Computed values

HSE gives a neutral chlorine vacancy defect in monoclinic Tl3SCl (C2/m) (30-atom cell, from the pure elements) (remark: doubtful: it includes the strain energy of another functional's geometry) a formation energy E_f of 2.56 eV.